freestanding (100)-oriented Hf0.5Zr0.5O2 thin film 6 cation layers thick, cut from the ferroelectric orthorhombic Pca2_1 phase, polar axis c, Hf and Zr in alternate planes, 1×2 cell, bare, doped with 1 Ti for Hf per 51 Å² cell, dopants in the outermost cation layer at the face with the lower vacuum level before doping
functional: LDA on r2SCAN+rVV10 geometries
remark: not checked against measurements
solution energy (taking up rutile TiO2 and giving off monoclinic HfO2): -0.813 eV per Ti
change on doping in the vacuum-level step (face with the higher vacuum level before doping minus face with the lower vacuum level before doping): -0.76 eV

isolated slab with 6 metal-atom layers built from bulk P21/c HfO2 in the (001) orientation, 2×1 cell, bare, doped with 1 Ti for Hf per 53 Å² cell, dopants in the outermost cation layer
functional: one-shot HSE06 on r2SCAN+rVV10 orbitals and geometries
remark: not checked against measurements
solution energy (taking up rutile TiO2 and giving off monoclinic HfO2): -0.237 eV per Ti